DFT results

BaV2O6 (space group Pbam)
functional: HSE06
calculated E_g: 3.2 eV

CsAuHfS3 (space group No. 63)
functional: HSEsol
net magnetic moment μ: 0.0 μ_B/atom